First-principles data

crystal, space group, system, functional, remark, result
cubic CsORb, "F-43m, No. 216", ε_biax = -1% in the (001) plane, PBE, doubtful, directionally averaged hole effective mass (harmonic mean) 2.314 mₑ
MgCuNF, P3m1, -, SevenNet-0 (machine-learned potential), -, E_f -0.8 eV per atom
monoclinic Al4Ni3Pt, "Pm, No. 6", -, SevenNet-l3i5 (machine-learned potential), -, lowest optical phonon frequency at Γ (imaginary shown as negative) 110.5 cm^-1
Mg3Cd5S7Se, P3m1, -, optB88-vdW, doubtful: it includes the strain energy of another functional's geometry, E_f -1.0 eV per atom
Au2BiSn, P-6m2, -, LDA, -, calculated electronic band gap 0.0 eV
double perovskite cesium sodium indium chloride, -, ε_biax = +1.6% in the (001) plane, PBEsol, doubtful, directionally averaged hole effective mass (harmonic mean) 1.639 mₑ
rhombohedral AlBiO6Sc2, "R3, No. 146", -, r2SCANh, -, calculated electronic band gap 3.9 eV
tetragonal Cu2LiNaSe2, "P4mm, No. 99", +3% uniaxial deformation along [001], PBEsol, -, cell parameter a 3.889 Å; length of lattice vector c 6.982 Å; crystallographic density Dx 4.952 g cm⁻³; average nearest-neighbor distance ⟨dNN⟩ 2.607 Å; distance from lithium to the closest atom in its first coordination shell 2.770 Å; mean strain normal to the load axis -0.625 %